the reaction SiCl2* → SiCl* + Cl* on Si-terminated Mo3Si(110) precovered with 14.8 Si per nm², 1.35 nm² cell by RPBE//rev-vdW-DF2 (remark: an adsorbed state may be short-lived; the layer has a lower arrangement that the search missed) → reaction barrier measured from the adsorbed reactant 0.57 eV
the reaction Si2Cl6* → 2 SiCl3* on Si/Ti-terminated C54-TiSi2(131) (axes a < b < c) by r2SCAN+rVV10//rev-vdW-DF2 (remark: the same calculation in rev-vdW-DF2 missed its lab check; the path may rise further; only an estimate, as no saddle converged) → reaction barrier measured from the adsorbed reactant 0.52 eV, apparent activation energy relative to the gas-phase reactant -0.69 eV
HCHO(ads) → CH2(ads) + O(ads) on Ru(0001) at a C2H5 precoverage of 5.9 nm⁻², cell cross-section 1.02 nm^2 by rev-vdW-DF2 (remark: this method missed its lab check on clean surfaces' barriers) → reaction barrier measured from the adsorbed reactant 0.91 eV, change in apparent activation energy relative to the clean surface, both measured from the gas phase 0.64 eV
transfer of one phosphorus atom from adsorbed MoP(PF3)4 to the Mo/N-terminated β-Mo2N(001) surface to leave adsorbed Mo(PF3)4 by optB88-vdW//rev-vdW-DF2 (remark: the same calculation in rev-vdW-DF2 missed its lab check; a pose with a barely broken bond is lower; only an estimate, as no saddle converged) → reaction barrier measured from the adsorbed reactant 0.06 eV
the reaction Al(dmap)(CH3)2* → Al(CH3)2* + dmap* on Al/Cu-terminated η2-CuAl(001) (axes b < c < a), dmap: 1-dimethylamino-2-propoxide by optB88-vdW//rev-vdW-DF2 (remark: the same calculation in rev-vdW-DF2 missed its lab check; the barrier may be too low, as DFT didn't follow the whole path) → reaction barrier measured from the adsorbed reactant 0.99 eV, apparent activation energy relative to the gas-phase reactant -1.00 eV
the reaction Al(CH3CH(CH2)CH3)2(acac)* → Al(CH3CH(CH2)CH3)(acac)* + CH3CH(CH2)CH3* on Al-terminated NiAl(100), acac: acetylacetonate by r2SCAN+rVV10//rev-vdW-DF2 (remark: the same calculation in rev-vdW-DF2 missed its lab check) → reaction barrier measured from the adsorbed reactant 0.42 eV, apparent activation energy relative to the gas-phase reactant -3.34 eV
the reaction SiH3CH3* → CH3* + SiH3* on Ni-terminated δ-Ni2Si(100) (axes b < a < c) precovered with 5.7 CO per nm², 1.05 nm² cell by r2SCAN+rVV10//rev-vdW-DF2 (remark: the same calculation in rev-vdW-DF2 missed its lab check on clean surfaces' barriers; the layer rearranges into a higher form than its reference, and a lower one may exist; only an estimate, as no saddle converged) → reaction barrier measured from the adsorbed reactant 1.85 eV, reverse activation energy relative to the separately adsorbed products 1.55 eV, apparent activation energy relative to the gas-phase reactant 0.22 eV
reaction MoO2(acac)2* → MoO2(acac)* + acac* on Mo(321) precovered with 5.4 CH3 per nm², 1.67 nm² cell, acac: acetylacetonate by RPBE//rev-vdW-DF2 (remark: the layer rearranges into a higher form than its reference, and a lower one may exist; the barrier may be far too high, as the path may not begin at the reactant's lowest pose; the search may have missed a lower arrangement of the layer; DFT didn't follow the whole path) → reaction barrier measured from the adsorbed reactant 1.04 eV